- orthorhombic Ba-Sr-Pd compound Ba₃Sr₂Pd(010) slab [Immm], 9.3 Å film: DFT-PBEsol workfunction 2.44 eV
- tungsten tin sulfide WSnS₄, Cr(Sn) in a sheet, 1 in 6: DFT (r2SCAN) workfunction 6.00 eV
- Nb2WTiO8 [Cmmm], (100) surface, 3.4 Å film: DFT (r2SCAN) workfunction 5.55 eV
- TaWS₃Se, P(S) (site 1 of 3) in a sheet, 1 in 18: DFT (r2SCAN) (remark: doubtful) workfunction 5.68 eV
- Heusler TbPd₂Sn(110) slab, 9.5 Å film: DFT-PBEsol workfunction 3.27 eV
- rhombohedral Ca-Mg-Au-In compound CaMgAu₄In₂(112̄0) slab [R3̄m], 4.8 Å film: hybrid DFT (HSE06) (remark: doubtful) workfunction 3.68 eV
- hexagonal hafnium silver antimonide Hf₆AgSb₂(101̄0) slab [P6̄2m], 6.7 Å film: DFT (r2SCAN) workfunction 4.07 eV
- Ni2CuIn2 [P3m1], (11-20) surface, 8.4 Å film: BLYP workfunction 4.08 eV
- NbAu2Ag, (110) film, about 8 Å thick, with Li for the outermost Ag: SOGGA workfunction 4.20 eV
- tetragonal Y-Cu-In compound Y₅CuIn₄(110) slab [P4/mmm], 7.4 Å film: vdW-DF2 workfunction 3.87 eV
- WCoNi2Si5 [P3m1], (11-20) surface, 3.7 Å film: EV93 workfunction 4.25 eV
- tetragonal Ir-Au-Zn compound IrAu₂Zn₅(100) slab [I4/mmm], 4.0 Å film: DFT-PBEsol (remark: doubtful: the cells may differ in a second way, such as a distortion that only some of them made, so their differences needn't come from the stated change) workfunction 4.46 eV
- Nb8V2Mo, (100) film, about 8 Å thick (on the ordered crystal's own axes), with W for the outermost V: BLYP workfunction 3.82 eV
- tetragonal magnesium indium nitride Mg₄In₂N(110) slab [I4₁/amd], 7.7 Å film: hybrid DFT (HSE06) workfunction 3.62 eV
- rhombohedral platinum gold antimonide Pt₃AuSb₈(0001) slab [R3̄], 11.3 Å film: DFT-PBEsol workfunction 4.37 eV
- indium sulfide, Cl(S) (site 3 of 3) in a sheet, 1 in 12: DFT (LDA) (remark: doubtful) workfunction 4.76 eV